{"formula": "Ag2 Be1 Br1 I3", "sg": "No. 8", "xc": "DFT-PBEsol", "electron band mass [m0]": 0.24}
{"formula": "Mg2AgAlSe4", "sg": "I-42m", "xc": "BEEF-vdW", "electron band mass [m0]": 0.18}
{"formula": "Ca2IrH5", "sg": "I4mm", "xc": "MS1", "electron band mass [m0]": 0.58}
{"formula": "LaYCu2O2Te2", "sg": "P4mm", "xc": "DFT-PBEsol", "remark": "doubtful", "electron band mass [m0]": 1.32}
{"formula": "Al1 Bi1 Cu2 O1 Se3", "sg": "No. 1", "xc": "r2SCAN+D3(BJ)-ATM", "electron band mass [m0]": 0.37}
{"formula": "Sr3Al2O6", "sg": "I4/mmm", "xc": "DFT-HSE06", "electron band mass [m0]": 0.59}
{"formula": "Cu2 Hg1 S1 Se1 Si1 Te2", "sg": "No. 8", "xc": "DFT-r2SCAN", "electron band mass [m0]": 0.16}
{"formula": "MgTiRhAl", "sg": "F-43m", "xc": "MS1", "electron band mass [m0]": 1.30}
{"formula": "Al5 As2 In1 P4", "sg": "No. 156", "xc": "DFT-PBEsol", "electron band mass [m0]": 0.33}
{"formula": "Hg1 Se1 Te3 Zn3", "sg": "No. 38", "xc": "TASK", "electron band mass [m0]": 0.16}
{"formula": "Br1 Cl1 O2 Sc2", "sg": "No. 99", "xc": "SOGGA", "electron band mass [m0]": 2.32}
{"formula": "Cl6 Cu2 Zr1", "sg": "No. 146", "xc": "HSE06+D3(BJ)", "remark": "doubtful", "electron band mass [m0]": 3.20}